Calculated properties

hybrid DFT (HSE06) gives tetragonal Al3 B2 Sb5 (I-4m2, #119) (-4.5% (001) biaxial strain) (remark: doubtful: two programs disagree under PBEsol) a total energy per atom referenced to zero strain of 41.86 meV atom⁻¹.

PET-MAD-S 1.6 (machine-learned potential) predicts that Zn2InSb2 (I4/mmm) (+1.2% biaxial strain in the (110) plane) has a total energy per atom referenced to zero strain of 0.479 meV atom⁻¹ and a ⟨σ_∥⟩ (tension positive) of 0.278 GPa.

SevenNet-l3i5 (machine-learned potential) gives niobium (Nb) (under uniaxial strain of -2% in the [001] direction) a total energy per atom referenced to zero strain of 2.577 meV atom⁻¹ and an axial stress under uniaxial loading (tensile positive) of -2.239 GPa.

MACE-MPA-0 (machine-learned potential) predicts that hexagonal As1 Ca1 (P-62m, #189) (under uniaxial strain of -1% in the [0001] direction) has a total energy per atom referenced to zero strain of 0.754 meV atom⁻¹ and an axial stress under uniaxial loading (tensile positive) of -0.925 GPa.

r²SCAN+D3(BJ) predicts that β-indium monoselenide (P63/mmc, #194) (strained +3.38% in shear between [11-20] and [1-100]) has a total energy per atom referenced to zero strain of 2.477 meV atom⁻¹ and a shear stress of 0.791 GPa.

DFT (r2SCAN) gives NaSrHgBi (F-43m) (-1.5% biaxial strain in the (001) plane) a total energy per atom referenced to zero strain of 3.057 meV atom⁻¹ and a ⟨σ_∥⟩ (tension positive) of -1.022 GPa.

CHGNet 0.3.0 (machine-learned potential) predicts that monoclinic Ba2 La1 O6 Ta1 (C2/m, #12) (under uniaxial strain of -1% in the [100] direction) has a total energy per atom referenced to zero strain of 0.540 meV atom⁻¹ and an axial stress under uniaxial loading (tensile positive) of -1.079 GPa.

PET-MAD-S 1.6 (machine-learned potential) gives monoclinic Al2 Hf1 Ti2 Zn2 (C2/m, #12) (biaxially strained by +2.25% in the (001) plane, cell otherwise fixed) a total energy per atom referenced to zero strain of 12.01 meV atom⁻¹ and a ⟨σ_∥⟩ (tension positive) of 5.056 GPa.

MACE-MPA-0 (machine-learned potential) gives tetragonal Co2 Ga3 Ni1 (P4/mmm, #123) (-1% (001) biaxial strain) (remark: doubtful: it relaxed to a cell whose proportions differ from the given one's by over 8%) a total energy per atom referenced to zero strain of 1.112 meV atom⁻¹ and a ⟨σ_∥⟩ (tension positive) of -1.419 GPa.

DFT (PBEsol) predicts that chalcopyrite silver gallium telluride (under uniaxial strain of +1% in the [110] direction) has a total energy per atom referenced to zero strain of 0.451 meV atom⁻¹ and an axial stress under uniaxial loading (tensile positive) of 0.501 GPa.

PET-MAD-S 1.6 (machine-learned potential) predicts that orthorhombic zinc nitride (Zn3N2) (Fmmm, #69) (under uniaxial strain of -3.6% in the [001] direction) has a total energy per atom referenced to zero strain of 15.77 meV atom⁻¹ and an axial stress under uniaxial loading (tensile positive) of -12.57 GPa.

PET-OMat-S (machine-learned potential) predicts that orthorhombic P1 Sc2 Se1 (Pmmn, #59) (-0.75% (001) biaxial strain) has a total energy per atom referenced to zero strain of 1.235 meV atom⁻¹ and a ⟨σ_∥⟩ (tension positive) of -1.353 GPa.

MACE-MPA-0 (machine-learned potential) predicts that orthorhombic Ca1 Cl8 Mg1 Sr2 (Cmmm, #65) (+1% (100) biaxial strain) has a total energy per atom referenced to zero strain of 1.151 meV atom⁻¹ and a ⟨σ_∥⟩ (tension positive) of 0.604 GPa.

DFT (PBEsol) gives monoclinic H2 K1 O3 P1 S1 (Cm, #8) (+2% (001) biaxial strain) a total energy per atom referenced to zero strain of 2.110 meV atom⁻¹ and a ⟨σ_∥⟩ (tension positive) of 1.441 GPa.

DFT (PBEsol) gives trigonal Co1 Nb3 Ni2 Si3 (P3m1, #156) (-1% (0001) biaxial strain) a total energy per atom referenced to zero strain of 2.770 meV atom⁻¹ and a ⟨σ_∥⟩ (tension positive) of -2.788 GPa.

CHGNet 0.3.0 (machine-learned potential) gives tetragonal C1 Hf2 N4 Ti3 (I4mm, #107) (biaxially strained by -3% in the (110) plane, cell otherwise fixed) a total energy per atom referenced to zero strain of 32.86 meV atom⁻¹ and a ⟨σ_∥⟩ (tension positive) of -18.08 GPa.

MACE-MPA-0 (machine-learned potential) gives tetragonal Fe6 Si1 Sn1 (P4/mmm, #123) (uniaxial ε_[110] = +3.6%, ε_⊥ = 0) a total energy per atom referenced to zero strain of 10.28 meV atom⁻¹ and an axial stress under uniaxial loading (tensile positive) of 7.024 GPa.

DFT (PBEsol) gives GaAl4N2P3 (I-4m2) (+1% uniaxial strain along [001]) a total energy per atom referenced to zero strain of 0.320 meV atom⁻¹ and an axial stress under uniaxial loading (tensile positive) of 0.708 GPa.

CHGNet 0.3.0+D3(BJ) (machine-learned potential) gives WS2 (P-6m2) (+1.5% biaxial strain in the (0001) plane) a total energy per atom referenced to zero strain of 5.656 meV atom⁻¹ and a ⟨σ_∥⟩ (tension positive) of 3.227 GPa.

PET-OMAD-S (machine-learned potential) gives rhombohedral Mo1 Nb2 V3 (R-3m, #166) (biaxially strained by -3% in the (0001) plane, cell otherwise fixed) a total energy per atom referenced to zero strain of 33.52 meV atom⁻¹ and a ⟨σ_∥⟩ (tension positive) of -12.69 GPa.

DFT (r2SCAN) predicts that hexagonal titanium monoxide (TiO) (P-62m, #189) (biaxially strained by +1.5% in the (0001) plane, cell otherwise fixed) (remark: doubtful) has a total energy per atom referenced to zero strain of 7.838 meV atom⁻¹.

PET-OMat-S (machine-learned potential) gives monoclinic O7 Sn2 Ta2 (C2/m, #12) (+3% (001) biaxial strain) a total energy per atom referenced to zero strain of 9.970 meV atom⁻¹ and a ⟨σ_∥⟩ (tension positive) of 3.516 GPa.

DFT (LDA) gives orthorhombic Br3 I3 K2 S1 (Fmm2, #42) (+1.6% (001) biaxial strain) a total energy per atom referenced to zero strain of 1.382 meV atom⁻¹ and a ⟨σ_∥⟩ (tension positive) of 0.416 GPa.

DFT (PBEsol) predicts that C15 YCo2 (biaxially strained by +1.6% in the (111) plane, cell otherwise fixed) (remark: doubtful) has a total energy per atom referenced to zero strain of 5.725 meV atom⁻¹.

PET-OMat-S (machine-learned potential) gives monoclinic Ge1 Ni4 Si3 Ti4 (Pm, #6) (under uniaxial strain of -1% in the [100] direction) a total energy per atom referenced to zero strain of 0.760 meV atom⁻¹ and an axial stress under uniaxial loading (tensile positive) of -1.829 GPa.

rVV10 predicts that laitakarite (Bi4Se3) (R-3m, #166) (uniaxial ε_[0001] = +2.4%, ε_⊥ = 0) has a total energy per atom referenced to zero strain of 2.403 meV atom⁻¹ and an axial stress under uniaxial loading (tensile positive) of 0.958 GPa.

MEAM (force field) predicts that A15 V3Co (uniaxial ε_[110] = +3%, ε_⊥ = 0) has a total energy per atom referenced to zero strain of 8.978 meV atom⁻¹ and an axial stress under uniaxial loading (tensile positive) of 7.263 GPa.

Stillinger-Weber (force field) gives rhombohedral Cd1 S1 Se1 Zn1 (R3m, #160) (strained +3.38% in shear between [1-100] and [0001]) a total energy per atom referenced to zero strain of 2.743 meV atom⁻¹ and a shear stress of 1.100 GPa.

MACE-MPA-0+D3(BJ) (machine-learned potential) predicts that SnSeO (P31) (-0.5% biaxial strain in the (0001) plane) has a total energy per atom referenced to zero strain of 0.138 meV atom⁻¹ and a ⟨σ_∥⟩ (tension positive) of -0.181 GPa.

MEAM (force field) predicts that tetragonal Cu3 Pt1 (P4/nmm, #129) (+2.4% (001) biaxial strain) (remark: doubtful: it relaxed to a cell whose proportions differ from the given one's by over 8%) has a total energy per atom referenced to zero strain of 7.535 meV atom⁻¹ and a ⟨σ_∥⟩ (tension positive) of 3.867 GPa.

CHGNet 0.3.0 (machine-learned potential) predicts that tetragonal Ge2 O8 Ta1 Y1 (I-4m2, #119) (under uniaxial strain of +3% in the [001] direction) has a total energy per atom referenced to zero strain of 9.420 meV atom⁻¹ and an axial stress under uniaxial loading (tensile positive) of 8.246 GPa.

r²SCAN+SOC predicts that tetragonal Au3 Na1 Te4 Zr1 (P-42m, #111) (biaxially strained by -3.6% in the (100) plane, cell otherwise fixed) has a total energy per atom referenced to zero strain of 27.86 meV atom⁻¹ and a ⟨σ_∥⟩ (tension positive) of -4.517 GPa.